{"formula": "AlMg₂CuSe₄", "sg": "I-42m, tetragonal", "xc": "hybrid DFT (HSE06)", "calculated least direct gap [eV]": 2.76, "calculated band gap with spin-orbit coupling [eV]": 2.71}